Simulation summary

Within r2SCAN, Ag_i in monoclinic hafnium(IV) oxide (total spin moment of 1 μB in the 0 charge state and 0 μB in the -1 charge state) (remark: one charge is never the lowest (negative U); the host also self-traps holes; such barriers missed their lab check, and real ones can be far lower) is found to have a classical hole-capture energy barrier from the crossing of the configuration-coordinate curves, initial charge -1 of 2.04 eV and a Marcus barrier for valence-band hole capture by the -1 charge state of 1.50 eV. Pd_Si in 4H-carborundum (at a hexagonal (h) Si lattice site, total spin moment 3 μB in the -1 charge state and 2 μB in the -2 charge state) was studied in r2SCAN (remark: from an extrapolated curve; such barriers missed their lab check, and real ones can be far lower), where its classical electron trapping barrier from configuration-coordinate potential energy curves, defect charge -1 before capture equals 0.02 eV. Within DD-r2SCAN, Nb_i in elemental silicon (Si) (total spin moment of 3 μB in the +2 charge state and 2 μB in the +1 charge state) (remark: such barriers missed their lab check, and real ones can be far lower) is found to have a classical hole-capture energy barrier from the crossing of the configuration-coordinate curves, initial charge +1 of 0.06 eV and a Marcus barrier for valence-band hole capture by the +1 charge state of 0.06 eV. A substitutional vanadium impurity at the In site in bixbyite diindium trioxide (at the In site with 6 O neighbors (average distance 2.19 Å), spin moment 1 μB in the +1 charge state and 2 μB in the 0 charge state) was studied in r2SCAN (remark: one charge would lose its carrier to a band; the host also self-traps holes; from an extrapolated curve; such barriers missed their lab check, and real ones can be far lower), where its classical hole-capture energy barrier from the crossing of the configuration-coordinate curves, initial charge 0 equals 0.35 eV and its Marcus barrier for valence-band hole capture by the 0 charge state equals 0.39 eV. A vacancy of N next to a vacancy of Si in beta-Si3N4 (space group P63/m) (on the N site with 3 Si neighbours at a mean 1.74 Å, net spin 1 μB at charge 0 and 0 μB at charge -1, in a metastable form at charge 0) was studied in HSE06 (remark: from an extrapolated curve; such barriers missed their lab check, and real ones can be far lower), where its classical hole-capture energy barrier from the crossing of the configuration-coordinate curves, initial charge -1 equals 0.07 eV. V_O in indium gallium zinc oxide (InGaZnO4) (space group P2/m) (cation-ordered model, O sublattice site surrounded by 1 Ga + 3 In at 2.15 Å on average, spin moment 0 μB at charge +2 and 1 μB at charge +1, higher-energy local minimum at charge +1) was studied in r2SCAN (remark: one charge is never the lowest (negative U); one charge would lose its carrier to a band; such barriers missed their lab check, and real ones can be far lower), where its classical hole-capture energy barrier from the crossing of the configuration-coordinate curves, initial charge +1 equals 0.26 eV. Interstitial Au in alpha-quartz SiO2 (space group P3221) (net spin 1 μB at charge 0 and 0 μB at charge -1, in a metastable form at charge -1) was studied in HISS (remark: one charge is never the lowest (negative U); such barriers missed their lab check, and real ones can be far lower), where its classical electron trapping barrier from configuration-coordinate potential energy curves, defect charge 0 before capture equals 0.49 eV and its Marcus barrier height for electron trapping at the defect with charge 0 equals 0.61 eV. Within DD-r2SCAN, C_i in beta-gallium sesquioxide (space group C2/m) (total spin moment of 0 μB in the +4 charge state and 1 μB in the +3 charge state) (remark: one charge is never the lowest (negative U); the host also self-traps holes; such barriers missed their lab check, and real ones can be far lower) is found to have a classical hole-capture energy barrier from the crossing of the configuration-coordinate curves, initial charge +3 of 0.12 eV. V_Al–Y_Al in aluminium nitride (AlN) (total spin moment of 3 μB in the 0 charge state and 2 μB in the -1 charge state) was studied in DD-r2SCAN (remark: the spin is unsure; from an extrapolated curve; such barriers missed their lab check, and real ones can be far lower), where its classical hole-capture energy barrier from the crossing of the configuration-coordinate curves, initial charge -1 equals 1.32 eV. Au on Ga's site in wurtzite GaN (space group P63mc) (net spin 1 μB at charge -1 and 0 μB at charge -2) was studied in HSE06 (remark: from an extrapolated curve; such barriers missed their lab check, and real ones can be far lower), where its classical hole-capture energy barrier from the crossing of the configuration-coordinate curves, initial charge -2 equals 1.85 eV. Rh_Al in alpha-aluminum(III) oxide (total spin moment of 2 μB in the -2 charge state and 1 μB in the -3 charge state) was studied in r2SCAN (remark: one charge is never the lowest (negative U); one vibration describes it poorly; such barriers missed their lab check, and real ones can be far lower), where its classical electron trapping barrier from configuration-coordinate potential energy curves, defect charge -2 before capture equals 1.10 eV. Within DD-r2SCAN, Co_Ge in germanium (Ge) (total spin moment of 0 μB in the +1 charge state and 1 μB in the 0 charge state) (remark: may be a broken-symmetry spin state; one charge would lose its carrier to a band; this level is far from its measurements; such barriers missed their lab check, and real ones can be far lower) is found to have a classical hole-capture energy barrier from the crossing of the configuration-coordinate curves, initial charge 0 of 0.67 eV and a Marcus barrier for valence-band hole capture by the 0 charge state of 0.71 eV.